DFT results

At the r²SCAN level, W₂Zr₇Ge₂C₈ [P6₃/mmc, hexagonal] shows a computed band gap of 0.00 eV. According to an optimally tuned hybrid with spin-orbit coupling, Be₂Sr₃Ba₃O₈ [R32, rhombohedral] has a computed band gap of 5.43 eV. At the DD-r²SCANH with spin-orbit coupling level, Cd₃MgTe₄ [P4̄3m, cubic] shows a computed band gap of 2.13 eV. At the HSE06 level, CdLiNaGeO₄ [Pc, monoclinic] shows a computed band gap of 3.96 eV. According to HSE06, Al₂AgNaO₄ [Pc, monoclinic] has a computed band gap of 3.26 eV. According to r²SCAN, RbZr4O2N3 [P-3m1] has a computed band gap of 0.00 eV. At the HSE06 level, B₄As₃P [P4̄3m, cubic] shows a computed band gap of 1.82 eV. At the HSE06 level, In₂Ca₉O₁₂ [P1, triclinic] shows a computed band gap of 4.55 eV. According to G0W0 with spin-orbit coupling, LiGeO₂F [C2/m, monoclinic] has a computed band gap of 5.53 eV. According to HSE06, Re₂Ca₂LiCsO₁₀ [P4/nmm, tetragonal] has a computed band gap of 3.22 eV. According to HSE06, K2Zn21Se22 [P-4m2] has a computed band gap of 2.27 eV. According to r²SCAN, PaB₂ [P6/mmm, hexagonal] has a computed band gap of 0.00 eV. According to r²SCAN0, SrY3Si8CN13 [P3] has a computed band gap of 5.22 eV. At the r²SCAN+rVV10 level, Cs8As2Se7 [P-1] shows a computed band gap of 1.88 eV. According to r²SCAN, Ba2Al2Si2O8Te [R-3] has a computed band gap of 3.44 eV. According to r²SCANh, InCd₇Mg₂₃CuO₃₂ [Cm, monoclinic] has a computed band gap of 1.74 eV. At the HSE06 level, NbRhO₄ [Pca2₁, orthorhombic] shows a computed band gap of 2.74 eV. At the GW (G0W0@HSE06) level, CsAgHfTe3 [Cmcm] (start: HSE06) shows a computed band gap of 0.63 eV. At the HSE06 level, Sn2Nb2O7 [C2/c] shows a computed band gap of 2.97 eV. When Sn2Nb2O7 (pyrochlore, Fd-3m) is measured, the band gap is 2.4 eV. According to DD-RSH-CAM with spin-orbit coupling, SrMg2Ga2N4 [P4/m] has a computed band gap of 3.32 eV. According to GW (G0W0@r²SCAN), tetraphosphorus hexaoxide [P2₁/m, monoclinic] has a computed band gap of 6.29 eV. According to r²SCAN+rVV10, Y₅Lu₂N₆F₂ [R3̄m, rhombohedral] has a computed band gap of 0.00 eV. At the r²SCAN level, magnesium orthostannate [Pbam, orthorhombic] shows a computed band gap of 3.74 eV. At the r²SCAN level, Hf₂CsTe₃ [P6̄m2, hexagonal] shows a computed band gap of 0.00 eV. According to r²SCAN, Hf₃AsN₃ [C2/m, monoclinic] has a computed band gap of 0.48 eV. At the HSE06 level, Te₃SO₁₂ [P1̄, triclinic] shows a computed band gap of 2.01 eV. At the HSE06 level, VInHg₄Rb₈Si₂Te₁₆ [P4̄2m, tetragonal] shows a computed band gap of 1.25 eV. At the HSE06 level, SnMn₃Ca₃O₈ [R3̄m, rhombohedral] shows a computed band gap of 3.41 eV. According to r²SCAN, BiB₂AsO₆ [P2₁3, cubic] has a computed band gap of 4.41 eV. According to r²SCANh, NiZn₈Ca₇O₁₆ [Pmn2₁, orthorhombic] (spin-unpolarized) has a computed band gap of 2.69 eV. At the DD-r²SCANH with spin-orbit coupling level, PbSrTe₂ [I4₁/amd, tetragonal] shows a computed band gap of 1.38 eV. According to HSE06, Al₃Ga₄Zn₃Ge₃N₁₃ [P2₁, monoclinic] has a computed band gap of 3.60 eV.